Simulation summary

| crystal | system | theory | deformation energy of the sheet [eV] |
|---|---|---|---|
| individual Ir atom on a free-standing 1H-TaS₂ monolayer in which O occupies one S site of the upper S plane | at the saddle point for penetration through the sheet | rev-vdW-DF2 | 4.34 |